## ordered Mg0.5Hg0.5S (space group P-4m2), electrons
r2SCAN + spin-orbit coupling results
S at carrier concentration 1e+18 cm⁻³ and T = 300 K: -282 μV K⁻¹
S at carrier concentration 1e+19 cm⁻³ and T = 300 K: -113 μV K⁻¹
S at carrier concentration 1e+20 cm⁻³ and T = 300 K: -31 μV K⁻¹

## Li6Nb2O7 (space group P-1), electrons
r2SCAN + spin-orbit coupling results
remark: The undoped crystal's own electrons and holes change the coefficient by 10 μV/K or more up to 10¹⁹ per cm³ at 600 K and up to 10²⁰ at 900 K, and the second set's often at heavier doping and lower temperature too. Those values, of which some even have their sign reversed, hang on the gap, and on giving electrons and holes the same relaxation time. r2SCAN usually makes a gap too narrow. HSE06 gives these bands a gap of 1.28 eV
S at carrier concentration 1e+18 cm⁻³ and T = 300 K: -499 μV K⁻¹
S at carrier concentration 1e+19 cm⁻³ and T = 300 K: -304 μV K⁻¹
S at carrier concentration 1e+20 cm⁻³ and T = 300 K: -130 μV K⁻¹
S at carrier concentration 1e+21 cm⁻³ and T = 300 K: -46 μV K⁻¹